DFT results

At the r²SCAN+rVV10 level, wurtzite AlN doped with 4.17% B on the cation sites (Al46B2N48 SQS (one configuration), (0001) film strained biaxially by 0%, homogeneous +P to -P or reverse switching through the layered hexagonal structure) shows a spontaneous polarization Ps (half the switched charge along c) of 137.1 μC/cm2, a mean anion travel with respect to the cation sublattice of 1.171 Å and a path-averaged effective charge of an anion of -2.97 e.
According to TASK on r²SCAN+rVV10 geometries, a shorted MIM capacitor with a wurtzite Al0.67Sc0.33N(0001) dielectric and Pt(111) electrodes (8 cation planes thick, ordered alloy with zigzag chains of the rarer cation, fcc Pt strained to fit the film, abrupt single-domain model, with 1/3 N added for each outermost cation at its top interface, polarized toward the top interface) (remark: the same calculation in HSE06 missed its lab check) has a φBn at the interface where P points from the electrode into the film of 2.30 eV, an EC − EF at the interface that the polarisation points towards of 2.66 eV, a hole Schottky barrier height with polarization pointing away from the interface of 1.64 eV and a Schottky barrier for holes ΦBp (P toward the contact) of 1.29 eV.
According to HSE06 on r²SCAN geometries, an O atom (neighbours Ga at 1.90 Å (which has 4 O), Ga at 1.91 Å (3 O), Zn at 2.05 Å (4 O), Zn at 2.30 Å (5 O); 2.41 Å from the defect) at an O vacancy (charge +1; the missing O was bonded to 2 Ga and 1 Zn; nearest metals Ga at 1.6 Å, Ga at 1.8 Å, Zn at 2.5 Å, Ga at 3.0 Å and Zn at 3.3 Å) in a-GaZnO (Ga:Zn = 1:1) (remark: not checked against measurements; a learned potential made the glass; this form is never the stable one in HSE06) has an isotropic ¹⁷O hyperfine constant a_iso of -75.6 MHz, a smallest-magnitude principal value of the ¹⁷O hyperfine tensor of -65.7 MHz, an intermediate-magnitude principal component of the oxygen-17 hyperfine interaction of -66.2 MHz and a largest-magnitude principal component of the oxygen-17 hyperfine interaction of -95.1 MHz.
At the r²SCAN on r²SCAN+rVV10 geometries level, a C atom (bonded to 3 H and C; C-C 1.50 Å; one of 3 alike) of intact adsorbed Si(OEt)4 on uncovered (0001) face of ruthenium (adsorbed at an areal density of 0.99/nm²) shows a ground-state Bader charge of C of 0.01 e and a full span of initial-state C 1s XPS shifts within the set of like atoms (highest − lowest) of 0.12 eV.
According to LDA, wurtzite Al0.67Sc0.33N doped with 2.08% Gd on the cation sites (stress-free, one Al31Sc16GdN48 SQS, homogeneous ferroelectric reversal along the path through the layered-hexagonal nonpolar reference) (remark: not checked against measurements) has a polarisation switching barrier of 55.5 meV per formula unit and an end-point energy difference of the switching path (final minus initial) at fixed dopant arrangement of 6.2 meV per formula unit.
At the HSE06 on r²SCAN geometries level, a Ga atom (bonded to 5 O; 3.55 Å from the defect) at an O vacancy holding one H (charge +1; as H on metal; the missing O was bonded to 1 In, 1 Ga and 2 Zn; nearest metals Ga at 2.0 Å, Zn at 2.2 Å, Zn at 2.4 Å, In at 3.0 Å and Ga at 3.1 Å) in am-InGaZnO4 (remark: such values missed their lab check; a learned potential made the glass) shows a ⁷¹Ga quadrupole coupling constant (C_Q) of -26.8 MHz.
At the B2GP-PLYP-D3(BJ)//ωB97X-D3(BJ) level, dissociative electron capture by gaseous C3F6 to give CF3CCF2⁻ and atomic fluorine (parent molecule: hexafluoropropene) (remark: not checked against measurements) shows a reaction threshold energy from thermochemistry at 0 K of 2.06 eV.
At the LDA level, h-BN-like Al0.75Sc0.25N with 16.7% La substitution on the cation sublattice, layers constrained to be planar (on a wurtzite-phase (0001) template at +2% epitaxial strain, single quasirandom Al28Sc12La8N48 supercell) (remark: not checked against measurements) shows a total energy difference with respect to the wurtzite-phase film of 183.9 meV per formula unit.
At the HSE06-D3(BJ)//r²SCAN+rVV10 level, the reaction Ru(tmm)(CO)3 → Ru(tmm)(CO)2* + CO (Ru(tmm)(CO)3 = tricarbonyl(trimethylenemethane)ruthenium) at a full inhibitor layer of trimethoxy(propyl)silane (bound by Si(nPr)(OMe)3 + H* → SiC5H13O2* + CH4O; 2.0 per nm²) on amorphous TiO2 with 4.1 OH per nm² (1.46 nm² cell) (remark: not checked against measurements; one patch of a glass that a learned potential made) shows a transition-state energy referenced to the reactants at infinite separation of 1.25 eV, an energy barrier with respect to the adsorbed state of 1.95 eV, a change in transition-state energy due to the inhibitor (inhibited − uninhibited, most favorable site on each) of 0.45 eV, an energy of the adsorbed products relative to the separated reactants of 0.77 eV and an overall reaction energy, separated reactants to separated products of 1.02 eV.
According to r²SCAN, the 12 O atoms (those within 4 Å of the defect) at an O vacancy holding one H (charge +1; as H on metal; the missing O was bonded to 2 In and 1 Zn; nearest metals In at 2.0 Å, Zn at 2.1 Å, In at 2.1 Å, Ga at 3.5 Å and In at 3.5 Å) in a-In–Ga–Zn–O with cation ratio In:Ga:Zn = 4:2:3 (remark: not checked against measurements; a learned potential made the glass; without the cell's charged background, about 0.2 eV higher per unit of positive charge) has an average initial-state O 1s BE shift vs. the same atoms in the defect-free cell of 0.19 eV.
According to HISS + transition-state theory with a kT/h prefactor, V_O near the amorphous-Al2O3/ZnO(11-20) interface (0.5 Å into the ZnO from interface 1, total charge 0, reaction: the O vacancy + H2 → 2 H on its cations) (remark: one path at one site in one model; the H2 is bound to the site; not checked against measurements) has a base-10 logarithm of the zero-point-corrected forward rate in s⁻¹ at 125 °C of 4.6, a base-10 logarithm of the zero-point-corrected forward rate in s⁻¹ at 400 °C of 8.2, a log10 of the ZPE-corrected reverse rate constant in s⁻¹ at 125 °C of -6.3 and a log10 of the ZPE-corrected reverse rate constant in s⁻¹ at 400 °C of 1.8.
According to r²SCAN+rVV10 with HSE06 band edges, Ag on the W site in 2H-WS2 (space group P6_3/mmc, no. 194) has a highest stable charge state of 1 e.
According to r²SCAN+rVV10, a loss peak (mostly the umbrella of CH3 bonded to C) in the infrared difference spectrum (after less before, reacting groups only, field normal to the surface, 20 cm-1 line width) of the step O-H* + O-Hf(NEtMe)3* → (O)2Hf(NEtMe)2* + HNEtMe (earlier: Hf(NEtMe)4 binds at O-H and loses NEtMe as HNEtMe) on amorphous SiO2 with 4.1 OH/nm² (simulation cell of 1.5 nm²) (remark: not checked against measurements; one small patch, and a learned potential made the glass; the product may have lower forms) has an equivalent single-line IR intensity of the bleach (peak-height basis, per cell) of 14 km/mol.
At the GGA-PBEsol level, tetragonal LaIrIn5 (space group P4/mmm, no. 123) (DFT-r2SCAN optimised crystal structure) shows a Fermi velocity averaged over the Fermi surface of 7.78 ×10⁵ m/s.
According to r²SCAN, polar orthorhombic ZrO2 (space group 29) with cation-site Sm at 6.25% and compensating O vacancies on 1.56% of the O sublattice (zero external stress, single Zr30Sm2O63 SQS cell, concerted ferroelectric switching via tetragonal geometry) (remark: not checked against measurements) has a polarisation switching barrier of 35.6 meV per formula unit, an end-point energy difference of the switching path (final minus initial) at fixed dopant arrangement of 23.6 meV per formula unit and a spontaneous polarization Ps (half the switched charge along c) of 45.4 μC/cm2.
According to r²SCAN+SOC + a Boltzmann size-effect model, orthorhombic MoB (Fuchs–Sondheimer p = 0, no grain-boundary scattering, averaged over orientations) (remark: not checked against measurements; its bulk resistivity comes from a calculation that missed its lab check) has a film resistivity ρ at t = 5 nm, T = 295 K of 21.0 μΩ·cm, a film resistivity ρ at t = 10 nm, T = 295 K of 17.0 μΩ·cm, a film resistivity ρ at t = 20 nm, T = 295 K of 15.0 μΩ·cm and a film resistivity ρ at t = 50 nm, T = 295 K of 13.9 μΩ·cm.
At the r²SCAN+rVV10 level, polar orthorhombic ZrO2 (space group 29) with cation-site Ba at 3.12% and compensating O vacancies on 1.56% of the O sublattice ((001) film under -3% biaxial strain, one quasirandom Zr31BaO63 supercell, lowest of the unconstrained polarization-reversal paths found, 32 f.u. reversed) shows a transition-state cell volume normalised by the number of cation sites of 32.90 Å³ and a theoretical VBM–CBM gap (at the transition state) of 4.12 eV.
At the PBE0-D3(BJ)//ωB97X-D3(BJ) level, dissociative electron capture by gaseous VF5 to give VF4⁻ and atomic fluorine (remark: not checked against measurements) shows a reaction threshold energy from thermochemistry at 0 K of -0.46 eV.
According to PBEsol + Boltzmann transport with electron-phonon scattering, bcc Ta has an intrinsic (phonon-limited) resistivity ρ at 295 K of 12.1 μΩ·cm and an electron mean free path λ at 295 K, from the ρλ product and the phonon-limited resistivity of 3.39 nm.
According to r²SCAN+rVV10//rev-vdW-DF2, the surface reaction Ta(N(CH3)2)3(ads) → Ta(N(CH3)2)2(ads) + N(CH3)2(ads) on TaSi2(10-12) with Si termination (remark: the same calculation in rev-vdW-DF2 missed its lab check; the barrier may be too low, as DFT didn't follow the whole path) has a forward activation barrier from the adsorbed reactant of 0.57 eV.
According to transition-state theory on optB88-vdW//r²SCAN+rVV10, the reaction NH2* + benzaldehyde → N=C7H6* + H2O on a-Si3N4 slab terminated by NH2 (4.3 nm⁻²) and NH (4.3 nm⁻²) (1.16 nm² periodic slab, gas held at 10 Pa) (remark: r2SCAN+rVV10 missed its lab check on sticking probabilities; its edge-sharing tetrahedra may be unusually reactive; one patch of a glass that a learned potential made; the saddle may be that of another motion; the slab has a lower form; with estimated vibrations) has a log10 of the rate constant from the adsorbed state in s⁻¹ at 250 °C of -5.3.
At the ωB97M-V//ωB97X-D3(BJ) level, the gas-phase dissociative electron attachment e⁻ + GaH(NMe2) → GaH⁻ + NMe2 (remark: not checked against measurements) shows a reaction threshold energy from thermochemistry at 0 K of 1.49 eV.
According to r²SCAN-D4//ωB97X-D3(BJ), the gas-phase ion-pair formation e⁻ + HfCl2(OiPr) → HfCl2⁻ + OiPr⁺ (rearranged) + e⁻ (remark: not checked against measurements) has a reaction threshold energy from thermochemistry at 0 K of 9.86 eV.
According to LAK on r²SCAN geometries, an O atom (bonded to 1 In, 1 Ga and 1 Zn; 3.12 Å from the defect) at an O vacancy holding one H (charge +1; as H on metal; the missing O was bonded to 2 In and 2 Zn; nearest metals Zn at 1.8 Å, Zn at 2.0 Å, In at 2.3 Å, In at 2.6 Å and Ga at 3.4 Å) in a-In–Ga–Zn–O with cation ratio In:Ga:Zn = 2:1:1 (remark: such values missed their lab check; a learned potential made the glass) has a ¹⁷O QCC (C_Q) of 3.30 MHz.
At the LDA level, monoclinic (P21/c) ZrO2 with Y on 6.25% of the cation sites, Ce on 3.12% of the cation sites and compensating vacancies on 1.56% of the O sites (stress-free, one quasi-random Zr29Y2CeO63 cell) shows a shortest lattice parameter of the pseudocubic cell of 5.114 Å, a pseudocubic lattice parameter bpc, with apc ≤ bpc ≤ cpc of 5.195 Å and a maximum pseudocubic lattice parameter of 5.258 Å.
At the RPBE on r²SCAN geometries level, vacancy-mediated Al diffusion in cubic TiN (space group Fm-3m, no. 225) (substituting for Ti, as a complex with a vacant Ti site) (remark: not checked against measurements) shows a vacancy–solute binding energy, positive for attraction of 0.11 eV.
According to HSE06, Ni at a substitutional site in diamond cubic Si (space group Fd-3m, no. 227) (total magnetic moment 0 μB for q = 0 and 1 μB for q = -1) (remark: the spin is unsure; other motions may carry the capture; the carrier changes its orbital on the way; such barriers missed their lab check, and real ones can be far lower) has an Eb (Marcus), hole capture, q = -1 of 0.29 eV.
According to r²SCAN, a free-standing 0.59 nm diameter [100] nanowire of RhSi (space group P213) (10 atoms per repeat, as Rh5Si5) has a bond deficit of the ideal cut normalised to the bulk bond count (r_cut = 2.98 Å) of 45 % and a share of atoms with fewer nearest neighbours than in the bulk (ideal cut) of 100 %.
According to GGA-PBEsol, polar orthorhombic HfO2 (space group 29) with cation-site Lu at 6.25% and compensating O vacancies on 1.56% of the O sublattice (fully relaxed at zero stress, one Hf30Lu2O63 special quasirandom structure, uniform switching path that exchanges the polar and spacer layers) (remark: not checked against measurements) has an end-point energy difference of the switching path (final minus initial) at fixed dopant arrangement of 14.3 meV per formula unit and a spontaneous polarization Ps (half the switched charge along c) of 49.9 μC/cm2.
At the RPBE level, cubic Cu (space group Fm-3m, no. 225) ([111] tensile test at a constant confining pressure of 8 GPa, other stresses relaxed, stress and strain measured from the hydrostatically compressed state) shows a σ_true at 1% tensile strain of 2.24 GPa, a σ_true at 2.5% tensile strain of 5.40 GPa, a σ_true at 5% tensile strain of 10.2 GPa, a σ_true at 7.5% tensile strain of 14.4 GPa and a σ_true at 10% tensile strain of 17.8 GPa.
At the LC-ωPBE-D3(BJ)/SMD//B3LYP-D4 level, the aqueous cleavage of the Si-Si bond of SiF2-Si on an edge of a ten-atom cage cut from silicon and capped with H, as on a (100) face (a cluster model of silicon) by water (3 further explicit waters, in pure water, associative path) (remark: this method missed its lab check) shows a free energy of activation ΔG_act (25 °C, max. rise from reactants or any prior minimum) of 70.8 kJ mol⁻¹ and a log10 of the per-bond transition state theory rate in s⁻¹ at 25 °C in pure H2O of 0.4.
At the ωB97X-D3(BJ) level, the gas-phase insertion Zn(CH3)2 + SiCl2 → Zn(SiCl2CH3)(CH3) shows an entropy change of the reaction at 298 K and 1 bar of -149.4 J/(mol K) and a zero-point energy difference (products minus reactants) of 9.1 kJ mol⁻¹.